Simulation summary

When a (10-10)-oriented surface of intermetallic Mg3La3Ir2Au (P-62m, hexagonal) (13.1 Å film) is calculated with HSE06, the computed band gap is 0.00 eV.
We ran HLE17 on Cr_{Ti} in ramsdellite-type TiO2 (1 in 8) and found that its computed gap between filled and empty levels is 0.712 eV.
When the calcium copper silicide CaCu6Si2 (P4/mmm, tetragonal) is calculated with r2SCAN, the lattice constant a is 4.041 Å and the lattice constant c is 7.734 Å.
When intermetallic InAu3Sn3 (R-3, rhombohedral) is calculated with LDA (remark: doubtful: it includes the strain energy of another functional's geometry), the formation energy is 0.01 eV per atom.
We ran HISS on the cobalt vanadium oxide CoVO4 (C2/m, monoclinic) and found that its computed band gap is 4.08 eV.
When Mn2FeGe (F-43m) is calculated with WC (remark: doubtful), the computed band gap is 0.00 eV.
We ran r2SCAN on In_{Cd} in magnesium cadmium zinc oxide MgCd2ZnO4 (C2/m, monoclinic) (1 in 8) and found that its substitution energy is 0.02 eV.
We ran BEEF-vdW on Zr_{Y} in yttrium zinc nickel germanide YZnNiGe2 (I-4m2, tetragonal) (1 in 5) (remark: doubtful: it includes the strain energy of another functional's geometry) and found that its substitution energy is 1.14 eV.
We ran MS-PBEl on a (3 1 1)-oriented surface of L12 Ir3Ta (Pm-3m, cubic) (4.7 Å film) and found that its work function is 4.81 eV.
When intermetallic WMoIrRh (Pmmm, orthorhombic) is calculated with WC, the density of states within about 0.4 eV of the Fermi level is 0.577 states/eV per atom.
We ran r2SCAN+D3(BJ) on N substituting for O (site 2 of 3) in Mg2CdSn3O6 (P1) (1 in 12) and found that its lattice constant a is 5.454 Å, its lattice constant b is 5.389 Å, its lattice constant c is 7.824 Å, its mean distance from the doped site to its 4 nearest neighbours is 2.088 Å and its change in volume per atom is 0.617 %.
When intermetallic Ru5Rh (Cm, monoclinic) is calculated with r2SCAN, the lattice constant a is 9.746 Å, the lattice constant b is 2.702 Å, the lattice constant c is 6.339 Å, the density is 12.45 g/cm³, the mean distance to the nearest neighbour is 2.628 Å and the β of the conventional cell is 103.6 °.